r2SCAN predicts that the (010) face of barium metavanadate (BaV₂O₆) in No. 12 (BaV₂O₆ termination above BaV₂O₆) has an outer atoms move out from slab middle (Ba) of 0.27 Å and an outer atoms move out from slab middle (V) of -0.18 Å.